## amorphous InGaZnO_x (In/Ga/Zn molar ratio 3/1/2), O atom (bonded to 1 In, 1 Ga and 2 Zn; 3.20 Å from the defect) at an O vacancy (charge +2; the missing O was bonded to 2 In, 1 Ga and 1 Zn; nearest metals In at 2.0 Å, Ga at 2.1 Å, In at 2.6 Å, Zn at 2.8 Å and Zn at 3.2 Å)
DFT (r2SCAN) results
remark: such values missed their lab check; a learned potential made the glass; includes a lasting rearrangement of the glass; the sign means little, as η is near 1
¹⁷O C_Q: 1.73 MHz
η_Q: 0.91

## gaseous P(NEtMe)2(OH)⁺, doublet, cation of: bis(ethylmethylamino)(hydroxy)phosphine
ωB97X-D3(BJ) results
vibrational zero-point energy: 6.545 eV

## ZB indium monophosphide, pair made of interstitial hydrogen and a tin atom occupying an indium lattice site, charge 0, C3v symmetry, local vibrational mode: the 2nd highest of 4, a bend or wag of H across its bond to P, 2-fold degenerate
DFT (r2SCAN) results
H→D isotope shift of the defect's harmonic vibrational frequency: -216.9 cm^-1
ν(H)/ν(D) (harmonic, H → D at the defect): 1.390

## Langmuir–Hinshelwood step Si3H8* + Cl* → SiH3SiH2SiH2* + HCl* on Cl-precovered (8.9 Cl per nm²), Si-terminated Mo3Si(110), A = 1.35 nm²
r²SCAN+rVV10//rev-vdW-DF2 results
remark: the same calculation in rev-vdW-DF2 missed its lab check on clean surfaces' barriers; the surface itself rearranges; the layer rearranges into a higher form than its reference, and a lower one may exist; an adsorbed state may be short-lived; the barrier may be too high, as the path starts above the reactants' lowest state
activation energy of the reverse reaction from the separately adsorbed products: 3.36 eV